First-principles data

| Crystal | Space group | System | Functional | Theoretical smallest direct gap [eV] |
|---|---|---|---|---|
| rhombohedral Zn4Mg3S7 | R3m, #160 | lattice fixed to that of Mg3Zn4Se7 | GGA-PBEsol | 1.650 |
| orthorhombic AlGa3BAs5 | Imm2, #44 | - | r²SCAN | 0.823 |
| trigonal SnHfS4 | P3m1, #156 | -1.5% isotropic strain within the (0001) plane | evGW0@r²SCAN | 2.857 |
| Al2CO | R-3m | +1.5% biaxial strain in the (10-10) plane | GW (G0W0 from r²SCAN) | 1.942 |